Calculated properties

compound; symmetry; functional; remark; formation energy per atom [eV/atom]
WMoSi2C4; P3m1; PET-OMat-S (machine-learned potential); -; 0.18
Al₂HfZn; P4/mmm, no. 123; HSE06 hybrid DFT; -; -0.42
AlRhF6; R-3; PET-MAD-S 1.6+D3(BJ) (machine-learned potential); -; -2.81
Ca2Pt3Si; R-3m; r2SCAN meta-GGA; -; -1.07
Mg₃S₂Te₄Zn₃; P1, no. 1; r2SCAN+rVV10; -; -0.91
MgS₃Se₃Zn₅; P3m1, no. 156; MACE-MPA-0 (machine-learned potential); -; -0.85
Sn5Ge2Si3; R3m; DFT (PBEsol); -; 0.16
Al₄BP₅; R3m, no. 160; revTPSS; doubtful: it includes the strain energy of another functional's geometry; -0.38